Calculated properties

Crystal & Space group & System & Theory & Remark & Result & lab value \\
\hline
GaAlBN3 & P3m1, no. 156 & - & DFT (r2SCAN) & - & directional harmonic mean hole mass ⟨1/mh*⟩⁻¹ 0.668 m0 & - \\
Cs2BrI & P4/mmm & - & BLYP & doubtful & directional harmonic mean hole mass ⟨1/mh*⟩⁻¹ 1.436 m0 & - \\
LiBiO2 & R-3m & - & DFT (PBEsol) & - & directional harmonic mean hole mass ⟨1/mh*⟩⁻¹ 1.139 m0 & - \\
TaNS & C2/m, no. 12 & - & DFT (r2SCAN) & - & directional harmonic mean hole mass ⟨1/mh*⟩⁻¹ 1.106 m0 & - \\
HfZr3O8 & Pmm2 & -2% biaxial strain in the (100) plane & DFT (PBEsol) & doubtful & directional harmonic mean hole mass ⟨1/mh*⟩⁻¹ 1.411 m0 & - \\
CaYGaO4 & I4mm, no. 107 & - & DFT-LDA & - & directional harmonic mean hole mass ⟨1/mh*⟩⁻¹ 1.393 m0 & - \\
cubic PZO & Pm-3m, no. 221 & - & DFT (PBEsol) & doubtful & directional harmonic mean hole mass ⟨1/mh*⟩⁻¹ 1.605 m0 & - \\
Cd5S3Se2 & R3m, no. 160 & +1.5% uniaxial strain along [0001] & DFT (PBEsol) & - & directional harmonic mean hole mass ⟨1/mh*⟩⁻¹ 0.240 m0; elastic strain energy 1.044 meV per atom; uniaxial normal stress (compression negative) 0.992 GPa & - \\
Mo4SeTe7 & P3m1 & +0.5% uniaxial strain along [1-100] & DFT (PBEsol) & - & directional harmonic mean hole mass ⟨1/mh*⟩⁻¹ 1.504 m0 & - \\
Ga4Al2P5Sb & Cm, no. 8 & -0.8% biaxial strain in the (010) plane & DFT (PBEsol) & - & directional harmonic mean hole mass ⟨1/mh*⟩⁻¹ 0.204 m0; elastic strain energy 1.550 meV per atom; avg. in-plane stress (+ = tension) -1.349 GPa & - \\
YScAl2O6 & R3, no. 146 & - & mBJ & doubtful & directional harmonic mean hole mass ⟨1/mh*⟩⁻¹ 2.063 m0 & - \\
LaScAl2O6 & Imm2, no. 44 & - & revTPSS & - & directional harmonic mean hole mass ⟨1/mh*⟩⁻¹ 1.065 m0 & - \\
27R-SiC & R3m & -1.2% biaxial strain in the (0001) plane & GFN1-xTB (tight binding) & - & directional harmonic mean hole mass ⟨1/mh*⟩⁻¹ 1.089 m0 & unstrained SiC (α, P63mc): hole mass 1 m_e (weighted average) \\
CdScInO4 & R3m, no. 160 & -1.5% uniaxial strain along [0001] & DFT (PBE) & doubtful & directional harmonic mean hole mass ⟨1/mh*⟩⁻¹ 2.423 m0 & - \\
lithium orthoantimonate & I4/mmm, no. 139 & - & DFT (PBE) & - & directional harmonic mean hole mass ⟨1/mh*⟩⁻¹ 1.354 m0 & - \\
MgCd5S6 & P31m & +3% uniaxial strain along [0001] & DFT (r2SCAN) & - & directional harmonic mean hole mass ⟨1/mh*⟩⁻¹ 0.482 m0; elastic strain energy 4.468 meV per atom; uniaxial normal stress (compression negative) 2.071 GPa & - \\